| formula | system | method | remark | ¹⁷O C_Q [MHz] |
|---|---|---|---|---|
| amorphous InGaZnO4 | O atom (bonded to 2 In and 1 Ga at 1.79 to 2.18 Å), defect-free, quenched sample 7 | LAK on r²SCAN geometries | such values missed their lab check; a learned potential made the glass | 3.35 |